DFT-r2SCAN gives CoMn2Te4 (C2/m, No. 12) (remark: metallic, and in good metals electrons carry most of the heat) a B/G of 2.23, a speed of longitudinal sound waves of 3.65 km s⁻¹, a shear sound velocity of 1.94 km s⁻¹, a vm of 2.16 km s⁻¹, a Debye temperature of 225 K and a κL,min of 0.51 W/mK.
DFT-r2SCAN gives ZnGeAs2 (P-4m2, No. 115) a B/G of 1.62, a speed of longitudinal sound waves of 4.90 km s⁻¹, a shear sound velocity of 2.85 km s⁻¹, a vm of 3.16 km s⁻¹, a Debye temperature of 333 K and a κL,min of 0.74 W/mK. Experiment gives ZnGeAs2 (I-42d) a transverse speed of sound of 2.73 km/s and a Debye temperature of 263 K (from elastic constants).
r2SCAN+rVV10 gives SrCaCo (C2/m, No. 12) (remark: metallic, and in good metals electrons carry most of the heat) a B/G of 1.82, a speed of longitudinal sound waves of 3.25 km s⁻¹, a shear sound velocity of 1.83 km s⁻¹, a vm of 2.04 km s⁻¹, a Debye temperature of 187 K and a κL,min of 0.37 W/mK.
r2SCAN+rVV10 predicts that K2Sb4S7 (C2/c, No. 15) has a B/G of 1.98, a speed of longitudinal sound waves of 3.19 km s⁻¹, a shear sound velocity of 1.75 km s⁻¹, a vm of 1.95 km s⁻¹, a Debye temperature of 194 K and a κL,min of 0.42 W/mK.
DFT-r2SCAN predicts that Sc4CoPt2Zn (R-3m, No. 166) (remark: metallic, and in good metals electrons carry most of the heat) has a B/G of 2.34, a speed of longitudinal sound waves of 4.80 km s⁻¹, a shear sound velocity of 2.51 km s⁻¹, a vm of 2.80 km s⁻¹, a Debye temperature of 322 K and a κL,min of 0.81 W/mK.
DFT-r2SCAN gives CuMn2Se4 (Fd-3m, No. 227) (remark: metallic, and in good metals electrons carry most of the heat) a B/G of 2.91, a speed of longitudinal sound waves of 4.29 km s⁻¹, a shear sound velocity of 2.08 km s⁻¹, a vm of 2.34 km s⁻¹, a Debye temperature of 255 K and a κL,min of 0.63 W/mK.
DFT-r2SCAN gives Pt9ZnSn2 (P4/mmm, No. 123) (remark: metallic, and in good metals electrons carry most of the heat) a B/G of 3.05, a speed of longitudinal sound waves of 4.24 km s⁻¹, a shear sound velocity of 2.03 km s⁻¹, a vm of 2.28 km s⁻¹, a Debye temperature of 270 K and a κL,min of 0.73 W/mK.
r2SCAN+rVV10 predicts that Ag2CuSbTe4 (I-42m, No. 121) has a B/G of 4.07, a speed of longitudinal sound waves of 3.26 km s⁻¹, a shear sound velocity of 1.40 km s⁻¹, a vm of 1.58 km s⁻¹, a Debye temperature of 151 K and a κL,min of 0.34 W/mK.
r2SCAN+rVV10 predicts that ErCl3 (C2/m) has a B/G of 1.98, a speed of longitudinal sound waves of 2.43 km s⁻¹, a shear sound velocity of 1.33 km s⁻¹, a vm of 1.49 km s⁻¹, a Debye temperature of 144 K and a κL,min of 0.30 W/mK.
DFT-r2SCAN predicts that SrPd4Al8 (I4/mmm) (remark: metallic, and in good metals electrons carry most of the heat) has a B/G of 1.63, a speed of longitudinal sound waves of 6.19 km s⁻¹, a shear sound velocity of 3.60 km s⁻¹, a vm of 3.99 km s⁻¹, a Debye temperature of 467 K and a κL,min of 1.1 W/mK.
DFT-r2SCAN predicts that La3NiGe2 (Pnma, No. 62) (remark: metallic, and in good metals electrons carry most of the heat) has a B/G of 1.91, a speed of longitudinal sound waves of 3.81 km s⁻¹, a shear sound velocity of 2.12 km s⁻¹, a vm of 2.36 km s⁻¹, a Debye temperature of 236 K and a κL,min of 0.51 W/mK.
DFT-r2SCAN predicts that CaPd4Al8 (I4/mmm, No. 139) (remark: metallic, and in good metals electrons carry most of the heat) has a B/G of 1.66, a speed of longitudinal sound waves of 6.43 km s⁻¹, a shear sound velocity of 3.72 km s⁻¹, a vm of 4.12 km s⁻¹, a Debye temperature of 486 K and a κL,min of 1.2 W/mK.
DFT-r2SCAN gives SrCu2F6 (C2/m, No. 12) a B/G of 3.04, a speed of longitudinal sound waves of 4.54 km s⁻¹, a shear sound velocity of 2.17 km s⁻¹, a vm of 2.44 km s⁻¹, a Debye temperature of 299 K and a κL,min of 0.84 W/mK.
r2SCAN+rVV10 predicts that Cs4Fe2S5 (P-1) has a B/G of 2.20, a speed of longitudinal sound waves of 2.92 km s⁻¹, a shear sound velocity of 1.55 km s⁻¹, a vm of 1.73 km s⁻¹, a Debye temperature of 164 K and a κL,min of 0.34 W/mK.
r2SCAN+rVV10 predicts that wurtzite HgTe (P63mc) has a B/G of 3.35, a speed of longitudinal sound waves of 2.76 km s⁻¹, a shear sound velocity of 1.28 km s⁻¹, a vm of 1.44 km s⁻¹, a Debye temperature of 131 K and a κL,min of 0.28 W/mK. In experiments on HgTe (F-43m), the longitudinal speed of sound is 2.76 km/s (298 K). In experiments on HgTe (cubic, F-43m), the Debye temperature is 143 K.
DFT-r2SCAN gives TiTaMoCo (F-43m, No. 216) (remark: metallic, and in good metals electrons carry most of the heat) a B/G of 2.02, a speed of longitudinal sound waves of 5.54 km s⁻¹, a shear sound velocity of 3.02 km s⁻¹, a vm of 3.37 km s⁻¹, a Debye temperature of 408 K and a κL,min of 1.1 W/mK.
DFT-r2SCAN gives SrIr2Ga2 (Fddd, No. 70) (remark: metallic, and in good metals electrons carry most of the heat) a B/G of 2.58, a speed of longitudinal sound waves of 3.90 km s⁻¹, a shear sound velocity of 1.97 km s⁻¹, a vm of 2.21 km s⁻¹, a Debye temperature of 240 K and a κL,min of 0.58 W/mK.
DFT-r2SCAN predicts that Ca2Ni3CuP4 (P-4m2) (remark: metallic, and in good metals electrons carry most of the heat) has a B/G of 2.02, a speed of longitudinal sound waves of 6.29 km s⁻¹, a shear sound velocity of 3.44 km s⁻¹, a vm of 3.83 km s⁻¹, a Debye temperature of 467 K and a κL,min of 1.2 W/mK.
r2SCAN+rVV10 gives TiSbS3 (Pnma) a B/G of 1.48, a speed of longitudinal sound waves of 4.26 km s⁻¹, a shear sound velocity of 2.54 km s⁻¹, a vm of 2.81 km s⁻¹, a Debye temperature of 302 K and a κL,min of 0.68 W/mK.
DFT-r2SCAN predicts that Dy2CoSi2 (C2/m, No. 12) (remark: metallic, and in good metals electrons carry most of the heat) has a B/G of 1.44, a speed of longitudinal sound waves of 5.01 km s⁻¹, a shear sound velocity of 3.01 km s⁻¹, a vm of 3.33 km s⁻¹, a Debye temperature of 373 K and a κL,min of 0.87 W/mK.
r2SCAN+rVV10 gives PbTe2 (I4/mcm) a B/G of 2.49, a speed of longitudinal sound waves of 2.94 km s⁻¹, a shear sound velocity of 1.51 km s⁻¹, a vm of 1.69 km s⁻¹, a Debye temperature of 156 K and a κL,min of 0.32 W/mK.
r2SCAN+rVV10 gives michenerite (BiPdTe) (remark: metallic, and in good metals electrons carry most of the heat) a B/G of 2.71, a speed of longitudinal sound waves of 3.60 km s⁻¹, a shear sound velocity of 1.79 km s⁻¹, a vm of 2.01 km s⁻¹, a Debye temperature of 205 K and a κL,min of 0.47 W/mK.
DFT-r2SCAN gives CoSbSe (Pmn21) a B/G of 1.42, a speed of longitudinal sound waves of 5.25 km s⁻¹, a shear sound velocity of 3.16 km s⁻¹, a vm of 3.50 km s⁻¹, a Debye temperature of 393 K and a κL,min of 0.92 W/mK.
DFT-r2SCAN gives Sr2Au2In (C2/c, No. 15) (remark: metallic, and in good metals electrons carry most of the heat) a B/G of 2.70, a speed of longitudinal sound waves of 2.93 km s⁻¹, a shear sound velocity of 1.46 km s⁻¹, a vm of 1.63 km s⁻¹, a Debye temperature of 161 K and a κL,min of 0.36 W/mK.
r2SCAN+rVV10 predicts that Ba3SnTe4 (P4/mmm) has a B/G of 1.85, a speed of longitudinal sound waves of 3.34 km s⁻¹, a shear sound velocity of 1.87 km s⁻¹, a vm of 2.08 km s⁻¹, a Debye temperature of 180 K and a κL,min of 0.33 W/mK.
DFT-r2SCAN gives LaScGa2Al2 (P-3m1) (remark: metallic, and in good metals electrons carry most of the heat) a B/G of 1.39, a speed of longitudinal sound waves of 5.49 km s⁻¹, a shear sound velocity of 3.33 km s⁻¹, a vm of 3.68 km s⁻¹, a Debye temperature of 399 K and a κL,min of 0.90 W/mK.
DFT-r2SCAN predicts that Sc5PtAg4 (P4/mmm, No. 123) (remark: metallic, and in good metals electrons carry most of the heat) has a B/G of 2.70, a speed of longitudinal sound waves of 4.49 km s⁻¹, a shear sound velocity of 2.24 km s⁻¹, a vm of 2.51 km s⁻¹, a Debye temperature of 278 K and a κL,min of 0.69 W/mK.
DFT-r2SCAN gives Cs2LiAl3F12 (R-3m, No. 166) a B/G of 1.71, a speed of longitudinal sound waves of 5.14 km s⁻¹, a shear sound velocity of 2.94 km s⁻¹, a vm of 3.27 km s⁻¹, a Debye temperature of 408 K and a κL,min of 1.1 W/mK.
r2SCAN+rVV10 predicts that Nd2TeS2 (P-3m1, No. 164) has a B/G of 2.53, a speed of longitudinal sound waves of 4.18 km s⁻¹, a shear sound velocity of 2.13 km s⁻¹, a vm of 2.38 km s⁻¹, a Debye temperature of 232 K and a κL,min of 0.50 W/mK.
DFT-r2SCAN predicts that 87R-SiC has a B/G of 1.12, a speed of longitudinal sound waves of 12.4 km s⁻¹, a shear sound velocity of 7.93 km s⁻¹, a vm of 8.72 km s⁻¹, a Debye temperature of 1191 K and a κL,min of 3.3 W/mK. Experimentally, SiC (3C, F-43m) has a Debye temperature of 1200 K (300 K). Experimentally, SiC (P63mc) has a transverse speed of sound of 7.64 km/s (ceramic, pressureless sintered Enhanced Hexoloy, residual porosity, density 3.156 g/cm3, ultrasonic). Experimentally, SiC (phase not stated) has a longitudinal speed of sound of 11.6 km/s.
DFT-r2SCAN predicts that AgCu3O2 (R-3m, No. 166) has a B/G of 9.00, a speed of longitudinal sound waves of 3.87 km s⁻¹, a shear sound velocity of 1.20 km s⁻¹, a vm of 1.37 km s⁻¹, a Debye temperature of 169 K and a κL,min of 0.60 W/mK.
r2SCAN+U predicts that LiSrFeF6 (P21/c, No. 14) has a B/G of 2.01, a speed of longitudinal sound waves of 5.06 km s⁻¹, a shear sound velocity of 2.77 km s⁻¹, a vm of 3.09 km s⁻¹, a Debye temperature of 390 K and a κL,min of 1.1 W/mK.